Computed values

According to DFT-HSE06, La on Hf's site in HfSiO4 (space group I41/amd) (remark: may be too deep; may be too shallow; less sure for a partly filled d or f shell; the host's gap may be too narrow; not checked against measurements) has an E(0/−1) - E<sub>VBM</sub> of 0.43 eV and an E<sub>CBM</sub> - E(0/−1) of 6.78 eV.